Simulation summary

Hf2CuGe, (010) film, about 8 Å thick (on the ordered crystal's own axes) by DFT (r2SCAN) → electronic density of states near the Fermi level (within about 0.2 eV) 0.660 states/eV per atom
orthorhombic TiCoSn (space group #62) by hybrid DFT (HSE06) (remark: doubtful: it includes the strain energy of another functional's geometry) → formation energy from the elements -0.18 eV per atom
MgSn3 (space group I4/mmm), neutral Mg vacancy, 32-atom cell by rev-vdW-DF2 → electronic density of states near the Fermi level (within about 0.4 eV) 0.530 states/eV per atom
hexagonal WNi₇ (space group #187), Co on the Ni site (Co_Ni) (site 3 of 3), 1 in 21 by DFT (PBEsol) → electronic density of states near the Fermi level (within about 0.4 eV) 1.341 states/eV per atom
trigonal Ga₂Al₂NP₃(112̄0) slab (space group #156), 5.5 Å film by hybrid DFT (HSE06) → computed smallest valence-to-conduction band gap at the same k-point 2.067 eV
rhombohedral BaFe₂P₂O₈ (space group #148), Ge on the P site (Ge_P), 1 in 8 by DFT (r2SCAN) → a 4.857 Å, lattice parameter c 23.73 Å, mean distance between the dopant and its 4 nearest neighbours 1.750 Å, ΔV_atom/V_atom 1.227 %
cubic Ti₆Sn₂O (space group #225), neutral Ti interstitial (Tiᵢ), 36-atom cell by DFT (PBEsol) → electronic density of states near the Fermi level (within about 0.4 eV) 1.014 states/eV per atom
PbSnSeTe (space group R-3m), Br substituting for Te (next to 6 Sn), 1 in 8 by TPSS (remark: doubtful: it includes the strain energy of another functional's geometry) → substitution energy -0.03 eV
rhombohedral Pb₂CGe (space group #160) by PET-MAD-S 1.6 (machine-learned potential) (remark: without LO-TO splitting) → highest-frequency Γ mode without LO–TO splitting 450 1/cm
orthorhombic Sr₂SnO₄ (space group #64) by DFT (LDA) (remark: doubtful: it includes the strain energy of another functional's geometry) → formation energy from the elements -2.90 eV per atom
cubic Cu₄PdO₈ (space group #216) by DFT (r2SCAN) → net spin moment 0.31 μB per atom
tetragonal Sr₂Pt₂Pd₂P₃(100) slab (space group #119), 4.2 Å film by DFT (r2SCAN) → surface formation energy 1.21 J/m2